formula, space group, theory, result, lab value
hexagonal SrTa4O11, P6322, DFT-r2SCAN, mass density 7.81 g/cm³; energy relative to the most stable decomposition products -15 meV/atom; cohesive energy per atom 7.28 eV atom⁻¹, -
monoclinic Ti2GeSi, P21/m, DFT-PBEsol, mass density 5.42 g/cm³; energy relative to the most stable decomposition products 14 meV/atom; Fermi-level density of states 0.26 per eV per atom, -
monoclinic Y3ZrO6, P21/m, DFT-r2SCAN, mass density 5.70 g/cm³; energy relative to the most stable decomposition products 151 meV/atom; cohesive energy per atom 7.13 eV atom⁻¹, -
triclinic Ni7PdSi8, P-1, DFT-PBEsol, mass density 6.32 g/cm³; energy relative to the most stable decomposition products 13 meV/atom; Fermi-level density of states 0.27 per eV per atom, -
monoclinic ScHf5N6, C2/m, DFT-r2SCAN, mass density 12.26 g/cm³; energy relative to the most stable decomposition products 14 meV/atom; cohesive energy per atom 7.35 eV atom⁻¹; Fermi-level density of states 0.28 per eV per atom, -
Ba2PtZn, P63/mmc, vdW-DF-cx, mass density 6.31 g/cm³; energy relative to the most stable decomposition products -21 meV/atom; Fermi-level density of states 0.61 per eV per atom, -
BaZnO2, P3121, DFT-r2SCAN, mass density 5.80 g/cm³; energy relative to the most stable decomposition products -11 meV/atom; cohesive energy per atom 4.56 eV atom⁻¹, -
tetragonal Fe2Co4GaSi, P4/mmm, DFT-r2SCAN, mass density 8.23 g/cm³; energy relative to the most stable decomposition products 48 meV/atom; cohesive energy per atom 4.77 eV atom⁻¹; Fermi-level density of states 0.19 per eV per atom, -
orthorhombic Y11Al20MoO48, F222, DFT-r2SCAN, mass density 4.61 g/cm³; energy relative to the most stable decomposition products 27 meV/atom; cohesive energy per atom 6.72 eV atom⁻¹, -
tetragonal PtPb2, I4/mcm, DFT-r2SCAN, mass density 14.14 g/cm³; energy relative to the most stable decomposition products 59 meV/atom; cohesive energy per atom 3.93 eV atom⁻¹; Fermi-level density of states 0.47 per eV per atom, -
tetragonal Cs3Sr2H7, I4/mmm, DFT-r2SCAN, mass density 3.23 g/cm³; energy relative to the most stable decomposition products 18 meV/atom; cohesive energy per atom 2.28 eV atom⁻¹, -
tetragonal MgCdZn2S4, I-42m, r²SCAN+rVV10, mass density 3.84 g/cm³; energy relative to the most stable decomposition products 31 meV/atom; cohesive energy per atom 3.42 eV atom⁻¹, -
orthorhombic BaCaPb, Pnma, r²SCAN+rVV10, mass density 5.57 g/cm³; energy relative to the most stable decomposition products -53 meV/atom; cohesive energy per atom 3.30 eV atom⁻¹, -
orthorhombic RbPt5Ge3, Cmcm, DFT-r2SCAN, mass density 12.53 g/cm³; energy relative to the most stable decomposition products 3 meV/atom; cohesive energy per atom 4.98 eV atom⁻¹; Fermi-level density of states 0.35 per eV per atom, -
monoclinic V5Te8, C2/m, DFT-r2SCAN, mass density 6.42 g/cm³; energy relative to the most stable decomposition products 18 meV/atom; cohesive energy per atom 3.75 eV atom⁻¹; Fermi-level density of states 0.40 per eV per atom, -
orthorhombic potassium calcium bromide, Pnma, r²SCAN+rVV10, mass density 3.27 g/cm³; energy relative to the most stable decomposition products 9 meV/atom; cohesive energy per atom 3.71 eV atom⁻¹, -
monoclinic scandium sesquichloride, C2/m, vdW-DF3-opt2, mass density 2.98 g/cm³; energy relative to the most stable decomposition products -8 meV/atom, -
triclinic CaHf15O31, P1, DFT-r2SCAN, mass density 9.54 g/cm³; energy relative to the most stable decomposition products 48 meV/atom; cohesive energy per atom 7.69 eV atom⁻¹, -
α-tungstic oxide, P4/nmm, r²SCAN+rVV10, mass density 6.96 g/cm³; energy relative to the most stable decomposition products 18 meV/atom; cohesive energy per atom 6.55 eV atom⁻¹, "WO3 (P21/c): density = 7.16 g/cm³ (crystalline, approximate), cohesive energy = 2439.8 kJ/mol (standard enthalpy of atomisation at 298 K)"
VSiO3, C2/c, r²SCAN+U, mass density 4.01 g/cm³; energy relative to the most stable decomposition products 19 meV/atom, -
monoclinic Cu2GeTe2Se, Cc, DFT-r2SCAN, mass density 5.90 g/cm³; energy relative to the most stable decomposition products 38 meV/atom; cohesive energy per atom 3.27 eV atom⁻¹; Fermi-level density of states 0.11 per eV per atom, -
Sr3Ta4O12, Im-3m, DFT-r2SCAN, mass density 7.67 g/cm³; energy relative to the most stable decomposition products 26 meV/atom; cohesive energy per atom 6.98 eV atom⁻¹; Fermi-level density of states 0.18 per eV per atom, -
trigonal FeGa15Si16O48, P31m, DFT-r2SCAN, mass density 4.20 g/cm³; energy relative to the most stable decomposition products 83 meV/atom; cohesive energy per atom 5.67 eV atom⁻¹, -
orthorhombic HfGeTe3, Pnma, DFT-r2SCAN, mass density 6.29 g/cm³; energy relative to the most stable decomposition products 30 meV/atom; cohesive energy per atom 4.00 eV atom⁻¹, -
orthorhombic HoPdGa2, Cmcm, DFT-r2SCAN, mass density 9.45 g/cm³; energy relative to the most stable decomposition products -32 meV/atom; Fermi-level density of states 0.37 per eV per atom, -
cubic radium difluoride, Fm-3m, DFT-r2SCAN, mass density 6.72 g/cm³; energy relative to the most stable decomposition products -824 meV/atom; cohesive energy per atom 5.15 eV atom⁻¹, "density = 6.7 g/cm³ (cubic, 298 K)"
Pd5GaAl2, Cmmm, DFT-r2SCAN, mass density 9.46 g/cm³; energy relative to the most stable decomposition products 23 meV/atom; cohesive energy per atom 4.58 eV atom⁻¹; Fermi-level density of states 0.34 per eV per atom, -
hexagonal NbIrZn, P-62m, DFT-r2SCAN, mass density 12.74 g/cm³; energy relative to the most stable decomposition products -6 meV/atom; cohesive energy per atom 5.48 eV atom⁻¹; Fermi-level density of states 0.75 per eV per atom, -
tetragonal Ag16Mg7TeO32, I-4, DFT-PBEsol, mass density 6.55 g/cm³; energy relative to the most stable decomposition products 109 meV/atom; Fermi-level density of states 0.19 per eV per atom, -
Al2Te3, R-3c, r²SCAN+rVV10, mass density 5.43 g/cm³; energy relative to the most stable decomposition products 97 meV/atom; cohesive energy per atom 3.43 eV atom⁻¹, "Al2Te3 (disordered-vacancy wurtzite type, P63mc): density = 4.54 g/cm³; Al2Te3 (phase not stated): cohesive energy = 3.36 eV per atom (heats of formation)"
tetragonal ZrTaN2, P4/mmm, DFT (LDA), mass density 11.47 g/cm³; energy relative to the most stable decomposition products 151 meV/atom; Fermi-level density of states 0.38 per eV per atom, -
Cu8Ti15SnO40, P1, DFT-HSE06, mass density 4.84 g/cm³; energy relative to the most stable decomposition products 62 meV/atom, -